Formula, Space group, Case, Theory, Remark, Result
NaBa₃Ta₂O₉, P-3m1, -, GGA-PBEsol, -, unit cell dimension a 5.844 Å; length of lattice vector c 7.277 Å
HgGaSbTe, R3m, -, GGA-PBEsol, without LO-TO splitting, highest phonon wavenumber at q = 0 (without LO–TO splitting) 206 cm^-1
Pt₃Pd₂, -, "(110) surface slab, about 8 Å thick ({100} on the underlying cubic axes), with Cu for the outermost Pd", r²SCAN, -, density of states within about 0.2 eV of the Fermi energy 1.452 states/eV per atom
Pb4Cd3SeTe6, P-1, "neutral H interstitial, 28-atom cell, from the pure elements", GGA-PBEsol, -, formation energy 1.09 eV
Mg2CdHgSe4, I-42m, "Bi substituting for Se, 1 in 16", GGA-PBEsol, doubtful, ΔE_sub 2.68 eV
V3W2Mo3, Immm, "(100) surface, 6.1 Å film", r²SCAN, -, E_vac − EF 4.09 eV
CaMg₅Ag₂, Immm, -, r²SCAN, -, volume per atom 23.0 Å3/atom
Ba₂Pb₂HfZr₃O₁₂, P-4m2, -, SevenNet-l3i5 (machine-learned potential), -, highest Gamma-point phonon wavenumber of the calculated cell 792.9 cm^-1
Si₄CGe₃, P3m1, "boron incorporated on the carbon sublattice (BC), 1 in 4", GGA-PBEsol, -, density of states within about 0.4 eV of the Fermi energy 0.117 states/eV per atom
La₈AgSn₂(100) surface, C2/m, 9.4 Å film, BEEF-vdW, doubtful: it includes the strain energy of another functional's geometry, surface energy 0.92 J/m^2
Ta₂CSb₂, R-3m, "2D slab, 1 layer", rVV10, -, density of states within about 0.2 eV of the Fermi energy 0.442 states/eV per atom
MnFe₃Co, Cmmm, -, PBEsol+DMFT, -, long-time d-shell moment in the paramagnet (maximum over sites) 2.112 μ_B; highest instantaneous on-site magnetic moment of the d electrons 2.506 μ_B
PuPt₂Si₂, Cmme, "antimony incorporated on the silicon sublattice (SbSi) (4-fold site), 1 in 12", GGA-PBEsol, not the ground state, density of states within about 0.4 eV of the Fermi energy 1.748 states/eV per atom; spin polarization near the Fermi level 72.48 %; net spin magnetic moment per cell 32.05 μ_B
Au₅Ni₄, I4/mmm, -, SevenNet-0 (machine-learned potential), doubtful: it relaxed to a cell whose proportions differ from the given one's by over 8%, volume per atom 14.9 Å3/atom
Zr₂TiAu, P4/mmm, "neutral zirconium-on-titanium antisite defect (ZrTi), 32-atom cell", HSE, -, density of states within about 0.4 eV of the Fermi energy 0.659 states/eV per atom
Mn2TiS4, C2/m, "(010) surface, 4.9 Å film", GGA-PBEsol, -, surface energy 0.89 J/m^2